Computed values

clean GaN(10-10) surface, reaction Zn (adatom) + Ga (top layer) → Zn (top layer) + Ga (adatom) (incorporation of an adatom), lateral cell area of 1.32 nm² / ωB97M-V//r²SCAN+rVV10 (remark: not checked against measurements) / E_inc (negative = favorable): -0.31 eV
clean Si(001)-2x1 with its in-plane lattice constant changed by −1.5%, reaction As (adatom) + Si (top layer) → As (top layer) + Si (adatom) (incorporation of an adatom), lateral cell area of 2.29 nm² / r²SCAN+rVV10 (remark: not checked against measurements) / E_inc (negative = favorable): -0.44 eV
clean Si(001)-2x1 with its in-plane lattice constant changed by −3.0%, reaction Ga (adatom) + Si (top layer) → Ga (top layer) + Si (adatom) (incorporation of an adatom), lateral cell area of 2.22 nm² / rev-vdW-DF2//r²SCAN+rVV10 (remark: not checked against measurements) / E_inc (negative = favorable): 0.36 eV
bare silicon (001) wafer surface, 2×1 reconstructed, reaction In (adatom) + Si (top layer) → In (top layer) + Si (adatom) (incorporation of an adatom), lateral cell area of 2.36 nm² / RPBE//r²SCAN+rVV10 (remark: not checked against measurements; includes a change in the dimers' buckling and spins; includes a rearrangement of the surface) / E_inc (negative = favorable): 0.96 eV